Within r2SCAN, Ba2BiInS5 (space group Cmc21) is found to have a lattice thermal conductivity in its best direction at 300 K by the Boltzmann equation in r2SCAN of 2.35 W/(m K).